Compound  System  Functional  Remark  Result
freestanding HfO2 membrane with (101) faces and 6 cation layers, derived from the tetragonal P42/nmc polymorph  indexed on a 3.6 × 3.6 × 5.2 Å cell, 1×2 cell, bare, doped with 2 Y for Hf and 1 O vacancy per 89 Å² cell, dopants in the middle layers  r2SCAN+rVV10  not checked against measurements; the doped film is only metastable  solution energy E_sol with respect to C-type Y2O3 and monoclinic HfO2 -0.173 eV per Y; absolute difference in vacuum-level step between the doped and undoped films 0.19 eV
freestanding corundum-type Al2O3 (α phase, R-3c) nanosheet with (0001) faces and a thickness of 7 cation layers  indexed on a 4.8 × 4.8 × 13.0 Å cell, 2×2 cell, bare, doped with 1 Y for Al per 78 Å² cell, dopants in the second cation layer  r2SCAN on r2SCAN+rVV10 geometries  not checked against measurements  solution energy (taking up bixbyite Y2O3 and giving off corundum) 2.574 eV per Y; change in E_vac(dopant side) − E_vac(far side) due to doping -0.19 eV